DFT results

| formula | space group | case | functional | remark | result |
|---|---|---|---|---|---|
| MgHg2 | I4/mmm | - | r2SCAN + Boltzmann transport with electron-phonon scattering | this method missed its lab check | electron-phonon resistivity at 295 K along [100] 13.8 micro-ohm cm; c-axis phonon-limited resistivity at 295 K 22.0 micro-ohm cm; 295 K lattice-scattering resistivity ρ_ph (harmonic mean over the three principal axes) 15.7 micro-ohm cm; carrier mean free path of the electrons at 295 K, as the ρλ product over the electron-phonon resistivity 8.27 nm |
| Sn(NMe2)4 adsorbed on 4H-SiC(0001), with one H on each top Si atom | - | coverage 1.02 per nm², intact | RPBE-D3//r2SCAN+rVV10 | not checked against measurements | energy of adsorption, negative when adsorption is favorable -0.58 eV |
| gas-phase reaction Bi(NEt2)3 + H2O → Bi(NEt2)2(OH) + HNEt2 | - | - | r2SCAN-D4//PBE0-D3(BJ) | not checked against measurements | ΔH_rxn at 298 K -35.6 kJ mol⁻¹ |
| (101) surface of α-cristobalite SiO2 with a single-silanol density of 4.9 nm⁻² | - | etch step (*O)3HfF + HCl(g) → (*O)2HfClF···*OH (HCl adding across the Hf-O back bond; Hf in place of the reacting Si atom), computational cell spanning 1.63 nm² in the surface plane | transition-state theory on RPBE//r2SCAN+rVV10 | r2SCAN+rVV10 missed its lab check on barriers | log10 of the forward rate per vacant site (s⁻¹) from the gas at a reactant partial pressure of 1 Torr and 25 °C -2.5; log10 of the forward rate per vacant site (s⁻¹) from the gas at a reactant partial pressure of 1 Torr and 250 °C -0.4; log10 of the forward rate per vacant site (s⁻¹) from the gas at a reactant partial pressure of 1 Torr and 600 °C 0.8 |
| EtNH2 adsorbed on bare Si(100), with buckled dimers (p(2×2)) | - | molecular adsorption, coverage 0.85 nm⁻² | rev-vdW-DF2//r2SCAN+rVV10 | the same calculation in r2SCAN+rVV10 missed its lab check | energy of adsorption, negative when adsorption is favorable -1.81 eV |
| vacancy-compensated Sr-doped Pca2₁ HfO2, Sr on 3.12% of cation sites and vacancies on 1.56% of O sites | - | (111) film, -1% biaxial strain, Hf31SrO63 SQS cell, single domain, axis 1 = long axis, axis 3 ∥ P (fluorite reference) | r2SCAN | not checked against measurements | elastic modulus C11 397 GPa; elastic modulus C22 396 GPa; elastic modulus C33 393 GPa; elastic modulus C23 131 GPa; elastic modulus C13 121 GPa; elastic modulus C12 154 GPa |
| GaCl3 on an amorphous HfO2 film surface with [OH] = 6.7 nm⁻² | - | molecular adsorption, coverage 0.84 nm⁻² | r2SCAN+rVV10 | one small patch, and a learned potential made the glass; a bond of the surface opens | adsorbate net charge from Bader analysis -0.15 e; vacuum level shift upon adsorption 0.65 eV |
| rutile-phase TiO2 containing 2 Dy in place of Ti and 1 vacant O site per 16 formula units | - | lowest in energy of the arrangements tried, relaxed to σ_ij = 0, P1 space group, indexed on the ideal rutile cell with a ≤ b | LDA | the same calculation in PBEsol on the r2SCAN+rVV10 structure missed its lab check; the rutile cell is partly reconstructed; the rutile cell can't hold a distortion that may lower it | optical relative permittivity parallel to a 6.40; high-frequency relative permittivity ε_∞ in the b direction 6.30; high-frequency dielectric constant along c 7.26 |
| aluminium nitride | - | Co_i | HSE06 | a lower state may be missing; a charge may not be stable; this method missed its lab check | most positive stable charge 3 e |
| low-density non-crystalline InGaZnO4 (mass density 4.75 g/cm³) | - | Ga atom (bonded to 4 O at 1.83 to 1.89 Å), pristine, quenched model 8 | LAK on r2SCAN geometries | such values missed their lab check; a learned potential made the glass | ⁷¹Ga quadrupole coupling C_Q (eQV_zz/h) -17.8 MHz |
| gaseous RhF5 | - | - | ωB97X-D3(BJ) | - | dipole moment 1.13 D |
| amorphous phase of In-Ga-Zn-O with 1:4:1 cation stoichiometry | - | O atom (bonded to 2 Ga and 1 Zn at 1.81 to 1.92 Å), pristine, quenched model 2 | HSE06 on r2SCAN geometries | such values missed their lab check; a learned potential made the glass | ¹⁷O quadrupole coupling C_Q (eQV_zz/h) 5.02 MHz |
| gas-phase reaction MoOCl4 + SiF(OSiH3)3 → MoOCl3F + SiCl(OSiH3)3 | - | second reactant: a molecular model of a fluoride; surface modeled: silica | CCSD(T)//ωB97X-D3(BJ) | not checked against measurements | Δ_rH(298 K) 48.6 kJ mol⁻¹ |
| zinc-blende GaAs | F-43m | Ti on Ga's site, charge +1, no free-carrier scattering | r2SCAN + T-matrix and Boltzmann transport | this method missed its lab check on dopants that give free carriers; the defect's scattering is probably a little low | lattice contribution to the thermal conductivity at room temperature with 1 × 10¹⁷ defects per cm³ 42.5 W m-1 K-1; 300 K lattice thermal conductivity at a defect density of 1E18 cm-3 42.3 W m-1 K-1; κ_L at room temperature with 1 × 10¹⁹ defects/cm³ 39.9 W m-1 K-1; k_ph (300 K, defect conc. 1e20 cm⁻³) 27.9 W m-1 K-1; phonon thermal conductivity at room temperature and a defect density of 1 × 10²¹ cm⁻³ 11.9 W m-1 K-1 |
| (2×1) phase of H-capped Si(001) | - | reaction Si2Cl6(g) + H* → SiCl3* + SiHCl3(g) (exchange with a surface group; the two bonds swap partners) at a surface Ge atom next to Si, calculated in a cell of 2.36 square nanometers | rev-vdW-DF2//r2SCAN+rVV10 | not checked against measurements; a lower path may exist | energy barrier relative to the adsorbed reactants 2.10 eV; ΔE‡ relative to separated reactants 1.61 eV; E_a,rev (from adsorbed products) 2.58 eV; overall energy barrier including desorption (largest rise from any state to a subsequent one) 2.10 eV |
| gas-phase reaction Hf(N(CH3)2)3Cp + SiH3NHSiH3 → Hf(N(SiH3)2)(N(CH3)2)3 + CpH | - | second reactant: a molecular model of an imide bridge; surface modeled: silicon nitride | ωB97X-D3(BJ) | - | d(Hf–N) of the new bond in the first product 2.09 angstrom; Mayer bond order between the newly bonded Hf and N atoms in the first product 0.88; Hirshfeld partial charge on the Hf atom of the first product 0.72 e; length of the new hydrogen–carbon bond in the second reaction product 1.11 angstrom; Mayer bond order between the newly bonded H and C atoms in the second product 0.92 |
| metathesis reaction RhCl(PF3)2 + AlI3 → RhI(PF3)2 + AlClI2 in the gas phase | - | - | CCSD(T)//ωB97X-D3(BJ) | not checked against measurements | Δ_rH(298 K) -46.5 kJ mol⁻¹ |
| polar orthorhombic (Pca21) Hf0.5Zr0.5O2 with Ce on 3.12% of the cation sites | - | stress-free, one quasi-random Zr16Hf15CeO64 cell, single domain, axis 1 the long one and 3 along the polarization as counted from fluorite | LDA | not checked against measurements | elastic modulus C11 409 GPa; elastic modulus C22 403 GPa; elastic modulus C33 383 GPa; elastic modulus C23 138 GPa; elastic modulus C13 133 GPa; elastic modulus C12 169 GPa |
| uncharged 180° domain wall in an SnS-type monolayer of SnS | - | at -2% strain along the armchair axis with the other axis held, started between two rows, two walls per 10 cells | r2SCAN+rVV10 | not checked against measurements; the wall may be at a saddle, and functionals differ widely | domain wall formation energy (< 0 when stripe domains are lower in energy) 45.00 meV/Å; wall width (from the steepest gradient between rows) 5.6 Å; ratio of the peak polar displacement between domain walls to that of the monodomain layer 0.99 |
| the reaction cyclo[CH(CH2CH3)CH2CH2CH2CH2]* → cyclo[C(CH2CH3)CH2CH2CH2CH2]* + H* on Mo(110) | - | - | harmonic transition-state theory on RPBE//rev-vdW-DF2 | the reactant is unbound in this method, so this means little | decadic logarithm of the forward rate coefficient in s⁻¹ at 200 °C 1.1; decadic logarithm of the forward rate coefficient in s⁻¹ at 300 °C 2.9; decadic logarithm of the forward rate coefficient in s⁻¹ at 400 °C 4.3 |
| amorphous Al2O3 | - | reaction Al-O + NH3 → Al-NH2 + H-O of one molecule with one Al-O bond, at one 1.91 Å bond picked as typical, with the attacked Al bonded to 5 O, and the leaving O to 4 Al at angles of 91°, 92° and 156° to the bond | rev-vdW-DF2 on r2SCAN+rVV10 geometries | barely checked against measurements; a learned potential made the glass; other bonds change too; probably about 0.2 eV too low, to judge by coupled cluster on molecules; the search is unsure in glasses with a metal; includes the molecule's move from another atom, where it may react more easily; the attacked bond doesn't fully break; the starting state may be no true minimum | barrier height from the molecule's lowest-energy configuration adjacent to the bond 1.66 eV |
| the reaction RhCp(CO)2* + O* → Rh(cyclo[CCHCHCHCH])(CO)2* + OH* on Rh(211) | - | - | harmonic transition-state theory on r2SCAN+rVV10//rev-vdW-DF2 | the same calculation in rev-vdW-DF2 missed its lab check on barriers; a bond is so stretched that an adsorbate may be little more than its pieces; the barrier may be far too high, as the path may not begin at the reactant's lowest pose; the slab's lower magnetic state isn't used | log10 of the forward rate constant in s⁻¹ at 200 °C, per site at unit coverages -1.5; log10 of the forward rate constant in s⁻¹ at 300 °C, per site at unit coverages 1.1; log10 of the forward rate constant in s⁻¹ at 400 °C, per site at unit coverages 2.9 |
| (0001) face of beta-Si3N4 carrying 6.0 NH2 sites and 6.0 NH sites per nm² | - | band of the symmetric N-H stretch of weakly hydrogen-bonded NH2 bonded to Si (2 modes per cell) at the reacting site before the step N-H* + SiMe2(NMe2)2 → N-SiMe(NMe2)2* + CH4, cell covering 1.5 square nanometres | r2SCAN+rVV10 | such values missed their lab check in r2SCAN+rVV10 | harmonic band position averaged over modes with intensities as weights 3498 cm⁻¹; vibrational wavenumber in the harmonic approximation with hydrogen exchanged for deuterium 2529 cm⁻¹ |
| Cl transfer from adsorbed SiH2Cl2 to the Si/Ti-terminated C54-TiSi2(131) surface (unit cell with a < b < c) to give SiH2Cl* and Cl* | - | - | RPBE//rev-vdW-DF2 | not checked against measurements | reaction energy E_rxn, non-interacting separate adsorbates -1.25 eV |
| beta1-NiZn | P4/mmm | - | PBEsol | not checked against measurements | G/A (ballistic) across (001) 1.07 ×10¹⁵ S/m²; G/A (ballistic) across (100) 0.707 ×10¹⁵ S/m²; G/A (ballistic) across (110) 0.614 ×10¹⁵ S/m²; G/A (ballistic) across (101) 0.791 ×10¹⁵ S/m²; G/A (ballistic) across (111) 0.744 ×10¹⁵ S/m²; ballistic conductance per area, mean over all planes 0.782 ×10¹⁵ S/m² |
| gas-phase reaction AlMe2(OMe) → AlHMe2 + HCHO | - | - | PBE0-D3(BJ) | not checked against measurements | ΔH_rxn at 298 K 231.9 kJ mol⁻¹; ΔS_rxn at 298 K and 1 bar 144 J/(mol K) |
| a-SiN:H ([H] = 20 at.%, cell composition Si44N62H26) | - | reaction Si-N + NH3 → Si-NH2 + H-N of one molecule with one Si-N bond, one representative bond, d(Si–N) = 1.72 Å, forming ∠Si–N–Si = 123° and 147°, attacked Si bound to 4 N, leaving N to 3 Si | transition-state theory on r2SCAN+rVV10 | not checked against measurements; the glass is a bond-switching model; other bonds change too; may be several orders of magnitude too high; the attacked bond doesn't fully break; no tunnelling or back reaction | log10 rate coefficient (s⁻¹, molecule already at the bond, 25 °C) -56.3; lg r at 25 °C (reaction frequency r per bond in s⁻¹, gas uptake equilibrated at 1 bar) -61.5 |
| WSe2/MoSe2/WSe2 sandwich structure in the AbA/BcB/CbC configuration (bottom/middle/top) | - | stacking listed bottom to top, anions in uppercase, layers strained to a common in-plane lattice constant | optB86b-vdW | not checked against measurements | valence-band maximum (VBM) vs. vacuum above the slab -5.174 eV; vacuum-aligned CBM (top-side vacuum reference) -4.063 eV |
| clean W(110) surface | - | surface W atom (bonded to H and 10 W, and to 2 B of the adsorbate; 0.1 Å above the adsorbate-free surface's top heavy atom) beside reacted B2H6 (split into BH3 (on W), BH2 (on W) and H (on W)), adsorbed at a surface density of 0.88 × 10¹⁴ per cm² | PBEsol ΔSCF on r2SCAN+rVV10 geometries | its lab check passed, but had no case like this; other products may be lower | W 4f7/2 BE (vs. E_F, one-point calibration to experiment) 31.36 eV; XPS chemical shift of W 4f7/2 from the substrate component -0.03 eV |
| the reaction 1/2 [IrCl3]2(g) + 1/2 SiH4(g) → Ir(s) + 1/2 SiHCl3(g) + 3/2 HCl(g) | - | - | ωB97M-V with measured sublimation enthalpies | this method missed its lab check | reaction enthalpy at 298 K -3.72 eV |
| platinum dialuminide | Fm-3m | bound C–vacancy pair, with the vacancy on the Pt site, | r2SCAN | not checked against measurements; a lower, broken-up form of the interstitial isn't counted | log₁₀ c_v for 50% C trapping at 100 °C (c_v in vacancies per host atom) -38.3; log₁₀ c_v for 50% C trapping at 400 °C (c_v in vacancies per host atom) -21.7; log₁₀ c_v for 50% C trapping at 800 °C (c_v in vacancies per host atom) -14.0 |
| an isolated pair of neutral Zn atoms | - | lowest electronic state found | scalar-relativistic r2SCAN | - | HOMO energy at 2 Å -4.64 eV; HOMO energy at 2.2 Å -4.79 eV; HOMO energy at 2.4 Å -4.95 eV; HOMO energy at 2.6 Å -5.11 eV; HOMO energy at 2.8 Å -5.27 eV |